Computed values

* Pr4SbTe3 [I4/mmm]: DFT (r2SCAN) bulk modulus 59 GPa